At the r2SCAN meta-GGA level, MnPd2Ag [I4/mmm] shows a magnetization M of 0.00 Bohr magnetons per atom. At the r2SCAN meta-GGA level, LuFe6Sn6 [P6/mmm] shows a magnetization M of 0.00 Bohr magnetons per atom. According to r2SCAN meta-GGA, BaIr2Ga2 [P4/nmm] has a magnetization M of 0.00 Bohr magnetons per atom. According to r2SCAN+U, Mn3V2Si3O12 [Ia-3d] (remark: the magnetic order is undecided) has a magnetization M of 0.95 Bohr magnetons per atom. At the HSE06 hybrid DFT level, MgHfN2 [I4_1/amd] shows a magnetization M of 0.00 Bohr magnetons per atom. At the HSE06 hybrid DFT level, delafossite PdRhO2 shows a magnetization M of 0.00 Bohr magnetons per atom. At the HSE06 hybrid DFT level, Pb2Ti3O8 [C2/m] shows a magnetization M of 0.00 Bohr magnetons per atom. At the r2SCAN meta-GGA level, Hf3Zn3C [Fd-3m] shows a magnetization M of 0.00 Bohr magnetons per atom. At the r2SCAN meta-GGA level, Mg7SiN6 [Ibam] shows a magnetization M of 0.00 Bohr magnetons per atom. At the HSE06 hybrid DFT level, LiNbN2 [Pnma] shows a magnetization M of 0.00 Bohr magnetons per atom. At the HSE06 hybrid DFT level, Mg2Zn3Se5 [C2] shows a magnetization M of 0.00 Bohr magnetons per atom. At the r2SCAN+rVV10 level, AgCuIn2Te2Se2 [C2] shows a magnetization M of 0.00 Bohr magnetons per atom.